Simulation summary

rev-vdW-DF2//r²SCAN+rVV10 run on α-cristobalite SiO2(101) with 4.9 single silanols per nm², etch step (*O)3SiCl + HCl(g) → (*O)2SiCl2 + *OH (HCl breaking the Si-O back bond), 1.63 nm² cell (remark: not checked against measurements) finished: adsorption energy before reaction (negative if bound) = -0.32 eV, reaction energy (from the separated reactants to the product) = 0.92 eV, reaction energy (from the separated reactants to the product, at the best site found) = 0.11 eV
RPBE//r²SCAN+rVV10 run on silicon (111) surface with one Si–H bond per top-layer atom, reaction Si-H* + AlMe3 → Si-AlMe2* + CH4 (ligand exchange on a hydrogen-ended surface), 1.15 nm² cell (remark: not checked against measurements) finished: adsorption energy before reaction (negative if bound) = 0.15 eV, reaction energy (from the separated reactants to the separated products) = -0.39 eV, reaction energy (from the separated reactants to the adsorbed products, before desorption) = -0.22 eV, desorption energy of the gaseous product = -0.17 eV